Calculated properties

crystal; symmetry; functional; remark; maximum zone-center phonon frequency (no LO-TO splitting) [cm-1]
Fe2PtAu3Ir2; Pmmm; MACE-MPA-0 (machine-learned potential); without LO-TO splitting; 174
YFeIn; No. 12; PBEsol; without LO-TO splitting; 294
Hf2Fe2Zn; Immm; SevenNet-l3i5 (machine-learned potential); without LO-TO splitting; 328
HgCu2SbS4; No. 121; PET-MAD-S 1.6 (machine-learned potential); without LO-TO splitting; 276
Co2BiSbO6; No. 148; PET-OMat-S (machine-learned potential); without LO-TO splitting; 609
Y4SiO8; C2/m; SevenNet-l3i5 (machine-learned potential); without LO-TO splitting; 910
Hf3Al; Pm-3n; PBEsol; without LO-TO splitting; 251
cubic antiperovskite Ba3SnO; -; LDA; without LO-TO splitting; 187